r2SCAN predicts that SrLu3AlSiO9 (P21/c) has a bulk modulus B0 of 117 GPa. r²SCAN+rVV10 gives Pb6CdTe7 (R-3) a bulk modulus B0 of 46 GPa. r2SCAN gives La6Ga24Sb29 (P-3m1) a bulk modulus B0 of 51 GPa. r²SCAN+rVV10 gives ScAlCO (P63mc) a bulk modulus B0 of 188 GPa. r²SCAN+D4 predicts that NbZnSi (Cmcm) has a bulk modulus B0 of 146 GPa. r²SCAN+U gives Cu11V6O26 (P-1) a bulk modulus B0 of 79 GPa. r2SCAN gives HfTiPt4Zn2 (P4/mmm) a bulk modulus B0 of 209 GPa. r2SCAN predicts that Cs2Sr2SbAsO6 (P21) has a bulk modulus B0 of 33 GPa. r²SCAN+D4 predicts that HfSiTe (I4/mmm) has a bulk modulus B0 of 49 GPa. r2SCAN gives LaBiS (P4/nmm) a bulk modulus B0 of 65 GPa. r2SCAN gives ScZr5Be2B10 (C2/m) a bulk modulus B0 of 211 GPa. r2SCAN gives LaAlTeO6 (P312) a bulk modulus B0 of 151 GPa.